| Formula | System | Method | Remark | Result |
|---|---|---|---|---|
| Si dangling bond (backed by three O) with P in place of the Si near the interface of SiO2 on Si(001) (model 2) | at a depth of 2.6 Å in amorphous SiO2 from interface 1 | r²SCAN | one site in one model; shallow levels aren't counted | most stable charge state over the full Si bandgap 0.00 e |
| gas-phase reaction Mo(MeCp)(CO)(NO) + C6H5OH → MoH(OC6H5)(MeCp)(CO)(NO) | second reactant: a molecular model of a phenolic hydroxyl; surface modeled: an oxidised carbon mask, or a resist | ωB97X-D3(BJ) | the path may end in a higher isomer of the product | S(products) − S(reactants) at 298 K and 1 bar -187.1 J/(mol K); zero-point energy correction to the reaction enthalpy -4.1 kJ mol⁻¹ |
| the aqueous equilibrium [Hg(NO3)(H2O)5]⁺ ⇌ [Hg(NO3)(OH)(H2O)2] + 2 H2O + H⁺ | ligand, in any protonation state: nitrate | LC-ωPBE-D3(BJ)/SMD//B3LYP-D4 with no outer waters and a literature proton hydration energy | the same calculation in ωB97M-V/SMD missed its lab check; the method's mean absolute error on like measurements is 4.1 log units | −log₁₀ Ka (T = 25 °C) -1.5 |
| gaseous AsMe2(OtBu)⁻ | doublet, anion of: (tert-butoxy)dimethylarsine | ωB97X-D3(BJ) | the ion is at best metastable | Hirshfeld charge on As -0.04 e; Hirshfeld charge on each CH3 ligand -0.16 e; Hirshfeld charge on the tert-butoxide ligand -0.64 e; As Hirshfeld spin population 0.68; Hirshfeld spin population of each methyl group bound to the central atom 0.05; Hirshfeld spin on the OC(CH3)3 fragment 0.21 |
| a-InZnO (In:Zn = 1:3) | O atom (bonded to 3 Zn; to 4 Zn without the defect; 2.07 Å from the defect) at an O vacancy (charge +2; the missing O was bonded to 4 Zn; nearest metals Zn at 1.8 Å, Zn at 1.9 Å, Zn at 2.0 Å, Zn at 2.1 Å and Zn at 3.0 Å) | r²SCAN | such values missed their lab check; a learned potential made the glass | electric quadrupole coupling constant C_Q of the O-17 nucleus 3.65 MHz; asymmetry parameter η of the electric field gradient tensor 0.82 |
| Ge interstitial in a-SiOCN with 11% H | q = 0, average of the lowest-energy sites of the cells | r2SCAN+rVV10 on r2SCAN geometries | not checked against measurements; the glass is a bond-switching model | solution energy referenced to bulk Ge 1.36 eV; solution energy referenced to the isolated Ge atom -2.70 eV |
| reduced-density amorphous InGaZnO4 (ρ = 5.24 g cm⁻³) | O atom (bonded to 1 In, 1 Ga and 1 Zn; 3.87 Å from the defect) at interstitial H (charge -1; as a hydroxyl; nearest metals Zn at 2.5 Å, Zn at 2.6 Å, In at 2.8 Å, Ga at 2.9 Å and Zn at 3.1 Å) | LAK on r2SCAN geometries | such values missed their lab check; a learned potential made the glass; the structure isn't a minimum in HSE06; metals trap two of the electrons, and in HSE06 such forms are almost never as stable as charge +1 | electric quadrupole coupling constant C_Q of the O-17 nucleus 3.54 MHz |
| amorphous-phase LaAlO3 | reaction La-O + H2 → La-H + H-O of one molecule with one La-O bond, at one 2.79 Å bond picked for a low transition state, with the attacked La bonded to 6 O, and the leaving O to 4 La at angles of 87°, 127° and 130° to the bond, with the molecule beside it, before it reacts | r2SCAN+rVV10 | a learned potential made the glass | d(La–O) between the attacked and leaving atoms 2.83 Å; La–H attack distance (target atom to the attacking atom of the molecule) 3.73 Å; attacking hydrogen–transferred hydrogen separation 0.75 Å; distance between the leaving-group oxygen and the transferring hydrogen 2.42 Å |